CaRh4As3 (P4/mmm)
functional: DFT (r2SCAN)
states at the Fermi level: 0.40 per eV per atom

GaBi (P21/m)
functional: hybrid DFT (HSE06)
theoretical band gap with spin-orbit coupling: 0.00 eV

C8H7N9O8 (P-1)
functional: r²SCAN+rVV10
mean Bader charge (C): 0.63 e
mean Bader charge (H): 0.14 e
mean Bader charge (O): -0.48 e
mean Bader charge (N): -0.24 e

Rb2TeBr2Cl4 (I4/m)
functional: r²SCAN+rVV10
volume: 31 Å³ per atom